1. tetragonal CaRhCoP2 in #119: DFT-PBEsol transverse speed of sound in a polycrystal 3.619 km/s, elastic Debye temperature 490.9 K
2. Nb2CSSe, neutral Se vacancy defect (Vac_Se) in a sheet, 35-atom cell, μi = μi(pure element): DFT (LDA) (remark: doubtful: it includes the strain energy of another functional's geometry) formation energy 2.0 eV
3. In2GaN3 in P31m: HLE17 (remark: doubtful) extinction coefficient at 193 nm 1.004
4. tetragonal ScTiCu4Al2(110) slab in #141, slab thickness = 10.7 Å: DFT-HSE06 (remark: doubtful: it includes the strain energy of another functional's geometry) surface energy 1.8 J/m2
5. D1a WNi4(101) slab, slab thickness = 6.0 Å: HISS work function 4.7 eV
6. orthorhombic Zr5Zn2Sn in #69, neutral Zn vacancy defect (Vac_Zn) (site 1 of 2), 32-atom cell, μi = μi(pure element): DFT-HSE06 (remark: doubtful: it includes the strain energy of another functional's geometry) formation energy 1.0 eV
7. monoclinic Ba3IrO6 in #12: DFT (LDA) net magnetic moment 0.2 μB/atom
8. V2CdCl6 in C2/m: DFT-HSE06 (remark: not the ground state) net magnetic moment 0.7 μB/atom
9. monoclinic Mn3FeCoPd2Ni in #12: BEEF-vdW net magnetic moment 2.2 μB/atom
10. trigonal ZrTi2N3 in #164: r2SCAN+SOC density of states within about 0.4 eV of the Fermi level 0.378 states/eV per atom
11. Y2TeS in P63/mmc: DFT-PBEsol elastic constant C33 140.4 GPa, elastic constant C44 74.77 GPa, Poisson's ratio (Hill average) 0.262, longitudinal speed of sound in a polycrystal 5.020 km/s, transverse speed of sound in a polycrystal 2.852 km/s, elastic Debye temperature 327.7 K
12. Mo10CuRhAl4 in I-42m: PET-OMAD-S (machine-learned potential) volume 15 Å³/atom
13. rhombohedral Ga6AlAsSb6 in #160, neutral antisite Al on the Sb sublattice (Al_Sb) (site 5 of 6), supercell of 42 atoms: DFT-r2SCAN density of states within about 0.4 eV of the Fermi level 0.169 states/eV per atom
14. tetragonal Mn2NiAl3(101) slab in #123, slab thickness = 8.0 Å: HISS theoretical band gap 0.0 eV
15. Sc15RuN16 in Im-3m: WC density of states within about 0.4 eV of the Fermi level 0.243 states/eV per atom
16. MnNi5 in P-62m, (10-10) surface, 7.4 Å film: PET-OMat-S (machine-learned potential) surface energy 2.5 J/m2